Calculated properties

formula & symmetry & theory & mean separation ⟨d⟩ between rubidium and its 8 closest neighbors [angstrom] \\
\hline
KRbZnSe$_{2}$ & Ima2 & HSE & 3.517 \\
RbTlSiSe$_{3}$ & P1 & r²SCAN & 3.644 \\